First-principles data

TiWRu3Co3 (space group P-4m2, no. 115) by r²SCAN → density of states N(E) averaged over approximately EF ± 0.4 eV 1.035 states/eV per atom
Pd2Au2Al (space group I4/mmm), Zn substituting for Al, 1 in 5 by SOGGA → density of states N(E) averaged over approximately EF ± 0.4 eV 0.289 states/eV per atom
Pd2AgSn4 (space group R-3m, no. 166), As atom occupying a Sn lattice site (10-fold site), 1 in 16 by PBEsol → density of states N(E) averaged over approximately EF ± 0.4 eV 0.383 states/eV per atom
SrCuGe (space group P-6m2, no. 187), Fe atom occupying a Cu lattice site, 1 in 8 by N12 (remark: doubtful) → density of states N(E) averaged over approximately EF ± 0.4 eV 0.630 states/eV per atom
Ni2SnAs (space group Pmmn), In substituting for Sn, 1 in 8 by PBEsol → density of states N(E) averaged over approximately EF ± 0.4 eV 0.519 states/eV per atom
MgSn2 (space group R32), Mn substituting for Mg, 1 in 8 by rev-vdW-DF2 (remark: doubtful) → density of states N(E) averaged over approximately EF ± 0.4 eV 0.484 states/eV per atom
Nb2IrPdSi2 (space group Pmc21) by HSE06 → density of states N(E) averaged over approximately EF ± 0.4 eV 0.359 states/eV per atom
Pt3Si (space group Pnma), Au substituting for Pt (10-fold site), 4.17% Au by HSE06 → density of states N(E) averaged over approximately EF ± 0.4 eV 0.228 states/eV per atom